Calculated properties

1. W2Mo2Se3Te5 in P3m1, #156, +2% uniaxial strain along [0001]: rev-vdW-DF2 mean ε_trans -0.116 %
2. HfTa2C3 in P-3m1, #164, -1.5% uniaxial strain along [1-100]: DFT-PBEsol mean ε_trans 0.367 %